First-principles data

Formula & Space group & Method & Result \\
\hline
tetragonal Ba$_{3}$Rh$_{4}$Sn$_{16}$ & I4/mmm & r2SCAN & EFG tensor eigenvalue V$_{zz}$ for Rh 1.89 ×10²¹ V/m²; EFG asymmetry (Rh) 0.44 \\
V4W3Ru & Pmmm & r2SCAN & EFG tensor eigenvalue V$_{zz}$ for Ru 6.55 ×10²¹ V/m²; EFG asymmetry (Ru) 0.21; Ru NQCC (absolute value) 72.9 MHz; highest pure quadrupole resonance frequency of ruthenium 21.7 MHz \\